{"compound": "Au2PbSnO4", "space_group": "P-3m1", "method": "MACE-MPA-0 (machine-learned potential)", "cell volume per atom [Å³/atom]": 17.1}
{"compound": "DyCeFe2Si2", "space_group": "P4mm", "system": "biaxially strained by +1% in the (001) plane", "method": "DFT-PBEsol", "a-axis length [angstrom]": 4.036, "c-axis lattice parameter [angstrom]": 6.396, "volumetric mass density [g/cm³]": 7.500, "mean NN distance [angstrom]": 2.498, "shortest bond length from Si to its first coordination sphere [angstrom]": 2.317, "d_max from Si to its first coordination shell [angstrom]": 2.332}
{"compound": "TiWNa2S4", "space_group": "P3m1", "system": "at a pressure of 1 GPa", "method": "DFT-PBE", "remark": "doubtful", "net magnetic moment μ [μB per atom]": 0.09}
{"compound": "Sr2IrSnO6", "space_group": "P4/mmm", "method": "SevenNet-0 (machine-learned potential)", "C44 [GPa]": 51.57}
{"compound": "HfNb4C5", "space_group": "R-3m", "system": "biaxially strained by +2.4% in the (0001) plane", "method": "vdW-DF-C09", "remark": "doubtful", "electronic density of states near the Fermi level (within about 0.2 eV) [states/eV per atom]": 0.241}
{"compound": "cubic barium metastannate", "space_group": "Pm-3m", "method": "HSE06@PBE", "calculated band-gap energy [eV]": 2.53, "experiment": "band gap = 3.1 eV (perovskite)"}
{"compound": "TiWN2", "space_group": "Pmm2", "method": "SevenNet-l3i5 (machine-learned potential)", "E_form [eV/atom]": -0.92}
{"compound": "In2YAlN4", "space_group": "Pm", "method": "DFT-r2SCAN", "harmonic mean of the directional hole effective masses [m_0]": 1.495}